Calculated properties

Q: What does DFT (r2SCAN) give for ThTiGe3 [P63/mmc]?
A: The formation energy is -0.7 eV/atom.

Task: estimate the DFT (r2SCAN) result for interstitial Ne in Zr3N4 [Pnma].
Answer: binding energy of one added Ne atom -3.31 eV, volume that one added Ne atom takes up 7.5 Å³ and change of the cell's net moment with one Ne atom added 0.00 μB

Task: estimate the r2SCAN+rVV10 result for the SnTiO4(110) surface [P-421m, No. 113].
Answer: ionization potential 8.0 eV

Q: What does hybrid DFT (HSE06) give for Hf2Sm2O7 pyrochlore?
A: The formation energy is -3.7 eV/atom.

Task: estimate the r2SCAN+rVV10 result for InAuSr [Pnma, No. 62].
Answer: bulk modulus 59 GPa

Q: What does DFT (r2SCAN) give for In2TeSe4 [P1, No. 1] (ISPIN = 1)?
A: The calculated least direct gap is 0.87 eV.

Task: estimate the derived from HSE06, and from the study of self-trapping (r2SCAN+rVV10, with the carrier's self-interaction removed), with any spin-orbit correction result for rocksalt BaO [Fm-3m, No. 225].
Answer: calculated band gap, with any spin-orbit shift, less the depth of the self-trapped hole's level 2.08 eV

Q: What does r2SCAN+U give for CsWF7 [Pa-3]?
A: The formation energy is -3.0 eV/atom.

Task: estimate the DFT (r2SCAN) result for the GaSr3O(210) surface [Pm-3m, No. 221].
Answer: surface energy 0.7 J/m2

Task: estimate the G0W0@r2SCAN result for ordered ZnTe0.25Se0.75 [I-42m, No. 121] (against: ZnTe).
Answer: calculated band gap by G0W0 2.54 eV

Task: estimate the r2SCAN+rVV10 result for Ga10La3Li [Pmmm, No. 47].
Answer: density 6.43 g/cm³, energy above competing phases 33 meV/atom, cohesive energy 3.80 eV/atom and states at Fermi level 0.30 per eV per atom

Q: What does DFT (r2SCAN) give for ReHf2N2 [I4/mmm, No. 139]?
A: The volume is 12 Å³/atom.

Task: estimate the hybrid DFT (HSE06) result for Y2Ge2O7 [P21/m].
Answer: calculated band gap 5.6 eV

Task: estimate the hybrid DFT (HSE06) result for Pb3Na2I8 [C2/m, No. 12].
Answer: calculated least direct gap 3.39 eV

Q: What does G0W0 with spin-orbit coupling give for ordered Ga0.875Al0.125N [P3m1, No. 156]?
A: The calculated band gap is 3.8 eV.

Q: What does r2SCAN+rVV10 give for NiGa2Se4 [P-3m1]?
A: The bulk modulus is 40 GPa.